DFT results

1. monoclinic ZrO$_{2}$ (P21/c) alloyed with Y and Ta at 3.12% and 3.12% of the metal sites, respectively, fully relaxed Zr$_{30}$YTaO$_{64}$ supercell, one special quasi-random structure: DFT (LDA) (remark: not checked against measurements) ⟨ε$_{∞}$⟩ 5.30
2. monoclinic (P21/c) Hf0.5Zr0.5O2 with Al on 6.25% of the cation sites and Ta on 6.25% of the cation sites, stress-free, one quasi-random Hf14Zr14Al2Ta2O64 cell: DFT (LDA) (remark: not checked against measurements) ⟨ε$_{∞}$⟩ 5.12
3. ZrO$_{2}$:(In,Ta) in the polar Pca2₁ phase, on 6.25% and 6.25% of cation sites respectively, fully relaxed Zr$_{28}$In$_{2}$Ta$_{2}$O$_{64}$ supercell, one special quasi-random structure: r²SCAN+rVV10 (remark: not checked against measurements) ⟨ε$_{∞}$⟩ 5.07
4. tetragonal Hf$_{0.25}$Zr$_{0.75}$O$_{2}$ in P42/nmc with non-compensating O vacancies at 4.69% of the O sites, fully relaxed Zr$_{24}$Hf$_{8}$O$_{61}$ supercell, one special quasi-random structure: hybrid DFT (HSE06) (remark: not checked against measurements) ⟨ε$_{∞}$⟩ 5.31
5. ZrO$_{2}$ in the tetragonal P42/nmc structure with Y replacing 6.25% of the cations, charge-balanced by vacancies on 1.56% of the O sites, lattice-matched to the polar phase's (001) plane under 0% biaxial strain, own minimum-energy orientation, cation disorder from a single Zr$_{30}$Y$_{2}$O$_{63}$ SQS: DFT (r2SCAN) (remark: not checked against measurements) ⟨ε$_{∞}$⟩ 4.97
6. HfO$_{2}$ in the monoclinic P21/c phase with cation-site fractions of 6.25% Y and 6.25% Gd and a compensating O-site vacancy fraction of 3.12%, fully relaxed Hf$_{28}$Y$_{2}$Gd$_{2}$O$_{62}$ supercell, one special quasi-random structure: DFT (PBEsol) (remark: not checked against measurements) ⟨ε$_{∞}$⟩ 4.82
7. tetragonal (P42/nmc) Hf0.5Zr0.5O2 with Dy on 12.5% of the cation sites and compensating vacancies on 3.12% of the O sites, stress-free, one quasi-random Hf14Zr14Dy4O62 cell: DFT (r2SCAN) (remark: not checked against measurements; the tetragonal cell is distorted, and is tetragonal only on average; nearer to cubic than to tetragonal) ⟨ε$_{∞}$⟩ 4.80
8. beryllium-doped ZrO$_{2}$, monoclinic P21/c polymorph, 6.25% cation-site substitution, 3.12% of O sites vacant as compensation, fully relaxed Zr$_{30}$Be$_{2}$O$_{62}$ supercell, one special quasi-random structure: hybrid DFT (HSE06) (remark: not checked against measurements) ⟨ε$_{∞}$⟩ 4.34
9. monoclinic HfO$_{2}$ (P21/c) alloyed with In and Ta at 12.5% and 12.5% of the metal sites, respectively, fully relaxed Hf$_{24}$In$_{4}$Ta$_{4}$O$_{64}$ supercell, one special quasi-random structure: hybrid DFT (HSE06) (remark: not checked against measurements) ⟨ε$_{∞}$⟩ 4.34
10. polar orthorhombic (Pca21) HfO$_{2}$ with La on 6.25% of the cation sites and F on 3.12% of the anion sites, fully relaxed Hf$_{30}$La$_{2}$O$_{62}$F$_{2}$ supercell, one special quasi-random structure: r²SCAN+rVV10 (remark: not checked against measurements) ⟨ε$_{∞}$⟩ 4.65
11. polar orthorhombic (Pca21) HfO2 with Sn on 18.8% of the cation sites, stress-free, one quasi-random Hf26Sn6O64 cell: DFT (PBEsol) (remark: not checked against measurements) ⟨ε$_{∞}$⟩ 5.14
12. polar o-ZrO$_{2}$ with 12.5% of the cations replaced by In and 3.12% of the O sites left vacant as compensation, fully relaxed Zr$_{28}$In$_{4}$O$_{62}$ supercell, one special quasi-random structure: DFT (LDA) (remark: not checked against measurements) ⟨ε$_{∞}$⟩ 5.37
13. P42/nmc-phase Hf$_{0.5}$Zr$_{0.5}$O$_{2}$ with 6.25% Al cation substitution, charge-compensated by vacancies on 1.56% of O sites, plus uncompensated vacancies on another 3.12% of O sites, fully relaxed Hf$_{15}$Zr$_{15}$Al$_{2}$O$_{61}$ supercell, one special quasi-random structure: DFT (PBEsol) (remark: not checked against measurements; the cell is held, and may deform if free) ⟨ε$_{∞}$⟩ 5.70
14. tetragonal (P42/nmc) Hf0.5Zr0.5O2 with Er on 6.25% of the cation sites and compensating vacancies on 1.56% of the O sites, stress-free, one quasi-random Hf15Zr15Er2O63 cell: r²SCAN+rVV10 (remark: not checked against measurements) ⟨ε$_{∞}$⟩ 4.89
15. HfO$_{2}$ in the tetragonal P42/nmc structure with Ca replacing 3.12% of the cations, charge-balanced by vacancies on 1.56% of the O sites, lattice-matched to the polar phase's (111) plane under -3% biaxial strain, own minimum-energy orientation, cation disorder from a single Hf$_{31}$CaO$_{63}$ SQS: DFT (PBEsol) (remark: not checked against measurements; the tetragonal cell is distorted, and is tetragonal only on average) ⟨ε$_{∞}$⟩ 4.92
16. tetragonal P42/nmc HfO$_{2}$ co-doped with Nb on 6.25% of cation sites and N on 3.12% of anion sites, fully relaxed Hf$_{30}$Nb$_{2}$O$_{62}$N$_{2}$ supercell, one special quasi-random structure: hybrid DFT (HSE06) (remark: not checked against measurements; the tetragonal cell is distorted, and is tetragonal only on average; the cell is held, and may deform if free) ⟨ε$_{∞}$⟩ 4.53